PBEsol run on tetragonal Be₂CuAlS₄ in I-42m finished: calculated E_g (direct) = 2.320 eV